According to r²SCAN ΔSCF, the beryllium-beryllium pair (Be_{B}–Be_{B}) in cubic boron nitride (charge 0, atom: N with 3 B at 1.52 to 1.54 Å and 1 Be at 1.62 Å, 1.6 Å from the defect) (remark: such values missed their lab check; the ground state's spin is unsure) has an initial-state term of ΔEB(N 1s) (defective minus perfect crystal) of -1.21 eV.
At the ωB97M-V//r²SCAN+rVV10 level, the reaction H2Se(g) → SeH* + H* (dissociative adsorption; SeH goes to the In atom and H to the P atom) at two bonded surface atoms (bare In and bare P) on unpassivated clean InP(110) surface (1.47 nm² cell) (remark: r2SCAN+rVV10 missed its lab check on barriers) shows an activation energy from the adsorbed state of 0.84 eV, a ΔETS with reactants at infinite separation as reference of 0.07 eV and an Ea,rev of 1.48 eV.
According to DFT-r2SCAN, the silicon-bismuth pair (Si_{i}–Bi_{Si}) in diamond cubic silicon (net spin 1 μB at charge +2 and 0 μB at charge +1, in a metastable form at charge +2) (remark: one charge is never the lowest (negative U); the pair isn't bound at some charges; one vibration describes it poorly; from an extrapolated curve; such barriers missed their lab check, and real ones can be far lower) has an Eb (Marcus), electron capture, q = +2 of 0.05 eV and a Marcus activation energy for hole capture by the defect in charge state +1 of 0.07 eV.
According to rev-vdW-DF2//r²SCAN+rVV10, the removal of one surface atom as NF3(g) on initially bare HfN(100), after adsorbing 9.8 F per nm² (0.81 nm² cell) (remark: not checked against measurements; a rebuilt layer, which a real surface needn't reach; an upper bound; r2SCAN+rVV10's magnetism here may be an artefact) has a lowest-energy removal cost among the sites examined, any ligands taken off the surface of 16.64 eV.